| crystal | symmetry | method | atomic volume [Å3/atom] |
|---|---|---|---|
| IrLiTe2 | No. 166 | MACE-MPA-0 (machine-learned potential) | 23.7 |
| magnesium germanium nitride (MgGeN2) | No. 160 | rev-vdW-DF2 | 12.1 |